crystal  system  theory  remark  Sb 3d core-level shift relative to the perfect crystal [eV]  Sb 3d BE shift due to initial-state effects, relative to the perfect lattice [eV]  screening contribution to the Sb 3d binding-energy shift with respect to the pristine crystal [eV]
GaSb  sulfur substitutional on antimony (SSb), charge +1, atom: Sb with 4 Ga at 2.65 to 2.68 Å, 4.3 Å from the defect  r²SCAN ΔSCF  such values missed their lab check, which had only other elements; one k-point can split like atoms by about 0.3 eV  0.21  0.22  -0.01